We ran r2SCAN+rVV10 on CsPd2Bi (space group Pmmn) and found that its nearest neighbours (Pd–Bi) is 2.73 Å and its nearest neighbours (Cs–Pd) is 3.50 Å. When RbCO2F (space group P21/m) is calculated with r2SCAN, the nearest neighbours (C–O) is 1.22 Å, the nearest neighbours (C–F) is 1.48 Å and the nearest neighbours (Rb–O) is 2.88 Å.